Simulation summary

At the PBEsol on HSE06 geometries level, Ti on Si's site next to a vacancy of N in β-Si3N4 (P63/m) (charge -3, spin 1, on the N site with 3 Si at a mean 1.74 Å, about Cs symmetry, nucleus: Si with 4 N at 1.67 to 1.74 Å, 4.96 Å from the atom with the most spin, mean of 2 alike) (remark: the ground state is unsure; the isotropic part lacks core polarization) shows an isotropic ²⁹Si hyperfine coupling a of -12.2 MHz and an axial ²⁹Si hyperfine coupling b (A∥ = a + 2b) of -0.60 MHz.

According to r²SCAN on HSE06 geometries, a substitutional selenium impurity (SeSi) in diamond cubic Si (Fd-3m) (charge +1, spin 1/2, about Td symmetry, nucleus: Si with 4 Si at 2.36 Å, 5.83 Å from the atom with the most spin, mean of 12 alike) (remark: the isotropic part lacks core polarization) has an isotropic ²⁹Si hyperfine coupling a of -13.0 MHz and an axial ²⁹Si hyperfine coupling b (A∥ = a + 2b) of -0.43 MHz.

According to HSE06, F on O's site next to Ge on Si's site in alpha-quartz SiO2 (P3221) (charge 0, spin 1/2, about C1 symmetry, nucleus: Si with 4 O at 1.61 to 1.62 Å, 2.98 Å from the atom with the most spin) (remark: the isotropic part lacks core polarization) has an isotropic ²⁹Si hyperfine coupling a of 4.47 MHz and an axial ²⁹Si hyperfine coupling b (A∥ = a + 2b) of 0.44 MHz.

At the r²SCAN on HSE06 geometries level, a fluorine atom occupying a carbon lattice site (FC) in 4H-CSi (P63mc) (4H polytype, charge +2, spin 1/2, on the quasi-cubic site of C, about Cs symmetry, nucleus: Si with 4 C at 1.88 to 1.92 Å, 2.9 Å from the atom with the most spin, mean of 2 alike) (remark: this charge is never the stable one; the isotropic part lacks core polarization) shows an isotropic ²⁹Si hyperfine coupling a of -17.5 MHz and an axial ²⁹Si hyperfine coupling b (A∥ = a + 2b) of -0.80 MHz.